Calculated properties

* TiTa₂MoP₄ (Pmm2): r2SCAN+rVV10 calculated band gap 0.00 eV
* Fr₂NaMnO₄ (P2₁/m): r2SCAN+U calculated least direct gap 2.16 eV